DFT results

Within DFT-PBEsol, neutral Auᵢ in Hf₄AuS₈ in #119 (26-atom cell) is found to have a N(E) within ~0.4 eV of EF of 0.321 states/eV per atom.